DFT results

LuCoP (space group No. 62) / DFT-r2SCAN / net magnetic moment 0.32 μB per atom
Tb4As2Se3 (space group No. 8) / r2SCANh / formation energy -2.06 eV per atom
HgZn4Te5 (space group No. 82) / DFT-r2SCAN / formation energy -0.49 eV per atom
La2AlN3 (space group No. 15) / DFT-r2SCAN / volume 15.3 Å³ per atom
WPd8 (space group No. 139), (411) surface / DFT-r2SCAN / work function 4.81 eV
HgCd3In8Se16 (space group No. 111) / r2SCAN+rVV10 / net magnetic moment 0.00 μB per atom
Tl3PO4 (space group P63) / DD-RSH-CAM with spin-orbit coupling / computed excess of the least direct gap over the band gap by DD-RSH-CAM 0.41 eV
Na2Y4SnSe2S6 (space group No. 12) / DFT-r2SCAN / formation energy -1.93 eV per atom
MgFe17Zn8 (space group No. 83) / DFT-r2SCAN / formation energy 0.01 eV per atom
PrTiO3 (space group Pnma), (100) surface / DFT-r2SCAN / adsorption energy of whole NH3 in r2SCAN -0.99 eV
PrCuS2 (space group P21/c), (11-1) surface / DFT-r2SCAN / surface energy 0.51 J/m²
Ca9W2O9 (space group No. 129) / DFT-r2SCAN / shear modulus 83 GPa / Young's modulus 206 GPa
BiIn15Mo8O48 (space group No. 35) / DFT-HSE06 / computed band gap 1.94 eV
RhPd2As6 (space group No. 61), (001) surface / RPBE (remark: on (001), S next to Pd, H to As) / barrier to splitting gaseous H2S in RPBE 0.33 eV / transition-state energy for splitting H2S in RPBE 0.33 eV
La7BiNi8O16(O2)8 (space group No. 1) / r2SCAN+U / volume 12.8 Å³ per atom
KBaZrNbO6 (space group F-43m) / DFT-r2SCAN / electronic permittivity by r2SCAN 4.84
FeGaSiO5 (space group Pnma) / DFT-r2SCAN / computed band gap 1.82 eV
CuHg2 (space group No. 71) / DFT-r2SCAN / density 13.66 g/cm³ / cohesive energy 1.41 eV/atom / states at Fermi level 0.321 per eV per atom
Mg2Ni3Cu (space group No. 166), (20-25) surface, no spin / DFT-r2SCAN / work function 3.95 eV
Co3Si (space group No. 225), no spin / DFT-r2SCAN / density 8.30 g/cm³ / cohesive energy 4.64 eV/atom / states at Fermi level 2.386 per eV per atom
Hf2Hg2N (space group P-3m1), (0001) surface, slab: large / RPBE / adsorption energy of O by RPBE 1.81 eV
Tl2In2SeS3 (space group No. 42) / r2SCAN+rVV10 / volume 26.0 Å³ per atom
Hf2NbWC4 (space group No. 166) / DFT-r2SCAN / bulk modulus 300 GPa
Na2NbSbO6 (space group No. 148) / DFT-r2SCAN / density 4.60 g/cm³ / energy above competing phases 1 meV/atom / cohesive energy 5.08 eV/atom